Task: estimate the DFT (LDA) result for NbWS2Se2 (space group P-6m2).
Answer: D(E) averaged from about 0.4 eV below to about 0.4 eV above EF 0.403 states/eV per atom

Task: estimate the optB86b-vdW result for Ta (space group Im-3m).
Answer: D(E) averaged from about 0.4 eV below to about 0.4 eV above EF 1.297 states/eV per atom

Task: estimate the LDA (VWN) result for TiFe2Ni3O8 (space group C2/m) (remark: doubtful).
Answer: D(E) averaged from about 0.4 eV below to about 0.4 eV above EF 0.663 states/eV per atom, spin polarization near EF -68.49 % and largest atomic spin magnetic moment 1.134 Bohr magnetons

Q: What does DFT-r2SCAN give for GdErV2O8 (space group I-4m2)?
A: The D(E) averaged from about 0.4 eV below to about 0.4 eV above EF is 0.235 states/eV per atom, the spin polarization near EF is -100 % and the largest atomic spin magnetic moment is 6.881 Bohr magnetons.

Task: estimate the DFT-PBEsol result for a neutral germanium vacancy (V_{Ge}) in Ti2SiGe (space group Pmmm) (supercell of 32 atoms).
Answer: D(E) averaged from about 0.4 eV below to about 0.4 eV above EF 0.715 states/eV per atom

Task: estimate the revPBE result for a neutral hydrogen interstitial defect (H_{i}) in Sr2TiTaO6 (space group P4/mmm) (supercell of 30 atoms).
Answer: D(E) averaged from about 0.4 eV below to about 0.4 eV above EF 0.238 states/eV per atom

Task: estimate the GFN1-xTB (tight binding) result for a neutral selenium vacancy (V_{Se}) (site 2 of 5) in HfZr4Se10 (space group R-3m) (supercell of 45 atoms).
Answer: D(E) averaged from about 0.4 eV below to about 0.4 eV above EF 1.039 states/eV per atom

Task: estimate the DFT-PBEsol result for boron on the carbon site (B_{C}) in Ti5C2N3 (space group R-3m) (dopant: B, 16.7%).
Answer: D(E) averaged from about 0.4 eV below to about 0.4 eV above EF 0.318 states/eV per atom